DFT results

We ran DFT-PBE on a (100)-oriented surface of tantalum vanadium oxide TaVO₅ (space group Pmn2₁, orthorhombic) (7.5 Å film) and found that its calculated band gap is 2.01 eV.
When BGaAlSb₃ (space group P3m1, trigonal) is calculated with DFT-PBEsol, the calculated band gap is 0.00 eV.